Computed values

| compound | symmetry | functional | remark | result |
|---|---|---|---|---|
| bct indium metal | - | PBEsol + Boltzmann transport | - | electron mean free path at 295 K, as ρλ over the phonon-limited resistivity (along a) 10.6 nm; electron mean free path at 295 K, as ρλ over the phonon-limited resistivity (along c) 9.90 nm; current-weighted electron mean free path at 295 K (along a) 10.9 nm; current-weighted electron mean free path at 295 K (along c) 10.5 nm |
| Li₂IrIn | F-43m | r²SCAN + SOC + Boltzmann transport | the same calculation in r2SCAN missed its lab check | electron mean free path at 295 K, as ρλ over the phonon-limited resistivity 12.9 nm; current-weighted electron mean free path at 295 K 13.8 nm |
| Rh₂Si | Pnma | PBEsol + Boltzmann transport | the same calculation in r2SCAN missed its lab check; the mean free path is too short for Boltzmann transport to be reliable | electron mean free path at 295 K, as ρλ over the phonon-limited resistivity (along a) 2.95 nm; electron mean free path at 295 K, as ρλ over the phonon-limited resistivity (along b) 2.71 nm; electron mean free path at 295 K, as ρλ over the phonon-limited resistivity (along c) 3.00 nm; current-weighted electron mean free path at 295 K (along a) 3.46 nm; current-weighted electron mean free path at 295 K (along b) 3.33 nm; current-weighted electron mean free path at 295 K (along c) 3.57 nm |
| B2 RhBe | - | r²SCAN + Boltzmann transport | this method missed its lab check | electron mean free path at 295 K, as ρλ over the phonon-limited resistivity 9.16 nm; current-weighted electron mean free path at 295 K 9.91 nm |